Simulation summary

With DFT-r2SCAN, we obtain for monoclinic BiIn6Mg (C2/m, #12) an electric field gradient Vzz at Mg of 0.69 ×10²¹ V/m², a Mg quadrupolar asymmetry parameter ηQ of 0.54, a magnitude of e²qQ/h at the Mg site of 3.34 MHz, a highest zero-field quadrupole resonance frequency of the Mg nuclei of 0.953 MHz, an electric field gradient Vzz at Bi of 7.09 ×10²¹ V/m² and a Bi quadrupolar asymmetry parameter ηQ of 0.65.

Calculations on NaMn(CO3)(PO4) (P21) with r²SCAN+U yield a magnetic moment of 0.00 μ_B/atom.